First-principles data

optB88-vdW predicts that Ti$_{6}$PdZn (Pm-3) has a density of 5.97 g/cm³, an energy above competing phases of 5 meV/atom and a states at Fermi level of 1.45 per eV per atom.
r²SCAN predicts that K$_{4}$Ba$_{4}$Bi$_{4}$HfSn$_{3}$O$_{24}$ (I4mm) has a density of 7.09 g/cm³, an energy above competing phases of 25 meV/atom and a cohesive energy of 4.63 eV/atom.